Simulation summary

isolated neutral Y–Hf diatomic system, lowest electronic state found, head-on collision, vs. center-of-mass energy
functional: scalar-relativistic r2SCAN
remark: not checked against measurements; lacks spin-orbit coupling, which matters here
distance of closest approach (at 1 eV): 1.983 Å
distance of closest approach (at 3 eV): 1.872 Å
distance of closest approach (at 10 eV): 1.678 Å
distance of closest approach (at 30 eV): 1.450 Å
distance of closest approach (at 100 eV): 1.174 Å

gaseous Ta(NH2)⁺, cation of: amidotantalum
functional: ωB97M-V//ωB97X-D3(BJ)
remark: a ground state's spin is unsure
ground-state spin multiplicity: 4

CH3I(ads) → CH3(ads) + I(ads) on Si-terminated RhSi(011) (MnP type, axes b < a < c)
functional: harmonic transition-state theory on RPBE//rev-vdW-DF2
log10 of the forward rate constant in s⁻¹ (200 °C): 5.2
log10 of the forward rate constant in s⁻¹ (300 °C): 6.4
log10 of the forward rate constant in s⁻¹ (400 °C): 7.3
log10 of the backward rate constant in s⁻¹ (300 °C, per site at unit coverages): -6.0
log10 of the reaction probability per collision from the gas (300 °C): -8.8

OH-terminated amorphous SiO2 (4.1 OH nm⁻²), reaction O-H* + HfCp(NMe2)3 → O-Hf(C5H5)(NMe2)2* + HNMe2 (HfCp(NMe2)3 = (cyclopentadienyl)tris(dimethylamido)hafnium) at a full inhibitor layer of acetic acid (bound by AcOH + OH* → C2H3O2* + H2O; 3.4 per nm²), less one molecule per cell,, 1.45 nm² supercell, gas pressure 10 Pa
functional: transition-state theory on ωB97M-V//r2SCAN+rVV10
remark: not checked against measurements; from a constrained structure, not a true saddle; one patch of a glass that a learned potential made; the slab has a lower form; with estimated vibrations
Arrhenius activation energy of the reaction from the adsorbed state (250 °C): 0.64 eV
log10 of the rate constant of the reaction from the adsorbed state in s⁻¹ (250 °C): 4.0
log10 of the reverse rate constant in s⁻¹ (250 °C): -0.7
log10 of the reaction probability per collision (250 °C): -6.3

reactant complex for HfCl4 + Si(NH2)4 → Hf(NHSi(NH2)3)Cl3 + HCl in the gas phase, singlet; second reactant: a molecular model of an amino group; surface modeled: silicon nitride
functional: ωB97X-D3(BJ)
entropy at 298 K and 1 bar relative to the separated reactants: -174.8 J/(mol K)
Hf-N distance (additional bond between the two reactants): 2.36 Å
Hf-N Mayer bond order (additional bond between the two reactants): 0.43
total Hirshfeld charge on the first reactant's atoms: -0.43 e

excess hydrogen atom in a-Ta50N32O18, in one cell, at the most stable site, with nearby atoms Ta 1.94, Ta 1.97, O 2.28 Å away, without zero-point energy
functional: RPBE on rescaled r2SCAN geometries
remark: not checked against measurements; a learned potential made the glass
solution energy at the most stable site (per atom, from H2 gas): -0.21 eV

stack of α-In2Se3-type In2S3 (fourfold side down), α-In2Se3-type In2S3 (fourfold side up) and α-In2Se3-type In2S3 (fourfold side down) (bottom to top) in AbBcA BcAaB AbBcA stacking, registry given bottom first, anions in caps
functional: r2SCAN+rVV10
remark: not checked against measurements
valence band maximum relative to the vacuum above (at 0.39 of the way from Γ to K): -7.297 eV
share of the valence band maximum on layer 1 from the bottom: 50 %
share of the valence band maximum on layer 2 from the bottom: 50 %
share of the valence band maximum on layer 3 from the bottom: 0.00 %
conduction band minimum relative to the vacuum above (at Γ): -6.022 eV
share of the conduction band minimum on layer 1 from the bottom: 11 %

H atom loss from gaseous NiHBr to form NiBr
functional: PBE0-D3(BJ)//ωB97X-D3(BJ)
remark: not checked against measurements
bond dissociation energy at 0 K: 2.31 eV